At the r2SCAN+rVV10 level, BAsO3Se [P31] shows a mean atomic volume of 17 A^3/atom.
At the GGA-PBEsol level, AlMo3N6Ti [P6322, #182] shows a mean atomic volume of 10 A^3/atom.
At the r2SCAN+rVV10 level, SnIrO4 [Cmmm] shows a mean atomic volume of 11 A^3/atom.
According to r²SCAN, Sc2Zr [P63/mmc, #194] has a mean atomic volume of 24 A^3/atom.
According to r2SCAN+U, TiGeMoO6 [Pc] has a mean atomic volume of 10 A^3/atom.
According to r²SCAN, ZnScN [P63/mmc] has a mean atomic volume of 14 A^3/atom.
At the r²SCAN level, Nb2InSn [Cm] shows a mean atomic volume of 22 A^3/atom.
At the r2SCAN+rVV10 level, As2BaSb [C2/m, #12] shows a mean atomic volume of 30 A^3/atom.
At the r2SCAN+U level, CuMn3O4 [C2/m, #12] shows a mean atomic volume of 13 A^3/atom.
According to r2SCAN+rVV10, Bi2Ge2Hg [P-1, #2] has a mean atomic volume of 29 A^3/atom.
At the r²SCAN level, N2NiZr [C2/m, #12] shows a mean atomic volume of 11 A^3/atom.
At the r2SCAN+rVV10 level, Ge4Sr [R-3m, #166] shows a mean atomic volume of 24 A^3/atom.
At the r2SCAN+U level, Mn2In2O7 [Fd-3m] shows a mean atomic volume of 10 A^3/atom.
At the HSE level, B4HfO8 [Pnma, #62] shows a mean atomic volume of 8 A^3/atom.
According to r²SCAN, GeScW2 [P42/n, #86] has a mean atomic volume of 17 A^3/atom.
According to r2SCAN+rVV10, Mg2HgCdTe4 [I-4] has a mean atomic volume of 34 A^3/atom.